First-principles data

- rhombohedral Al2PBi (space group R3m), (11-20) in-plane biaxial strain of +1.5%, no out-of-plane cell relaxation: PBE density of states within about 0.2 eV of the Fermi level 0.059 states/eV per atom, energy relative to the unstrained cell 4.675 meV/atom, mean in-plane stress, positive in tension 1.832 GPa
- HfSnSe2Te2, freestanding sheet: RPBE density of states within about 0.2 eV of the Fermi level 0.266 states/eV per atom
- tetragonal Ba2FeNbO6 (space group P4/mmm), -0.8% biaxial strain parallel to (110): PBE density of states within about 0.2 eV of the Fermi level 0.214 states/eV per atom, spin polarisation near the Fermi level -51.74 %, largest spin moment on one atom 3.813 μB, energy relative to the unstrained cell 1.401 meV/atom, mean in-plane stress, positive in tension -2.058 GPa
- trigonal ordered In0.5Al0.5P0.5Sb0.5 (space group P3m1): rev-vdW-DF2 density of states within about 0.2 eV of the Fermi level 0.103 states/eV per atom
- BAs (space group Fm-3m): LDA density of states within about 0.2 eV of the Fermi level 0.397 states/eV per atom, mean Fermi velocity 12.21 10⁵ m/s
- orthorhombic CrMoRu6 (space group Pmm2): PBEsol density of states within about 0.2 eV of the Fermi level 1.011 states/eV per atom
- tetragonal Sr2SnRuO6 (space group P4/mmm): PBEsol density of states within about 0.2 eV of the Fermi level 0.491 states/eV per atom, spin polarisation near the Fermi level -4.91 %, largest spin moment on one atom 0.296 μB
- tetragonal Ag6InSn (space group P4/mmm), +1% biaxial strain parallel to (100): PBE (remark: doubtful) density of states within about 0.2 eV of the Fermi level 0.272 states/eV per atom
- VSnS3Se (space group P3m1), +3.6% shear strain between [11-20] and [1-100]: PBE+D3(BJ) (remark: doubtful: the average over energy may be far from the value at the Fermi level itself, and can even change the other way) density of states within about 0.2 eV of the Fermi level 0.263 states/eV per atom
- hexagonal PtB (space group P63/mmc), constrained to the LiB lattice: r2SCAN+rVV10 density of states within about 0.2 eV of the Fermi level 0.338 states/eV per atom, mean Fermi velocity 6.791 10⁵ m/s
- orthorhombic CsLaSi4 (space group Pmmm), constrained to the RbLaSi4 lattice: PBE density of states within about 0.2 eV of the Fermi level 0.307 states/eV per atom
- W2SiN (space group P4/mmm): PBE density of states within about 0.2 eV of the Fermi level 0.784 states/eV per atom, mean Fermi velocity 4.244 10⁵ m/s